Formula & Case & Functional & Remark & Result \\
\hline
4H-SiC & Ni substitutional on C, 4H polytype, Ni displaced from the quasi-cubic C site into a vacancy-interstitial-like configuration, q = +2 & DFT-PBEsol & from a small supercell, whose images affect the defect strongly & interatomic distance between Ni and the closest of the carbon atoms neighboring it or its unrelaxed position 2.10 angstrom; Ni–C stretching force constant for the nearest C among the neighbors of Ni and of its initial site 4.5 eV/Å²; d(Ni–C) for the 2nd–3rd closest C neighboring Ni or its starting site 2.12 angstrom; Ni–C bond-stretching force constant k (2nd–3rd closest C among the neighbours of Ni and of its original site) 3.9 eV/Å²; nickel–silicon separation (2 closest Si atoms neighbouring Ni or its initial position) 2.13 angstrom; Ni–Si stretching force constant for the 2 nearest Si atoms among the neighbors of Ni and of its initial site 10.3 eV/Å² \\
diamond (C) & substitutional Ni atom, charge state -1, 3 unpaired electrons & DFT (r2SCAN) & - & nearest-neighbor Ni–C distance (4 C atoms) 1.77 angstrom; k_stretch(Ni–C) for the 4 nearest C atoms 22.9 eV/Å² \\